| Crystal | Symmetry | Theory | Remark | low-frequency dielectric constant |
|---|---|---|---|---|
| cubic Ba2MgSeO6 | Fm-3m | DFT (PBEsol) | doubtful | 16.3 |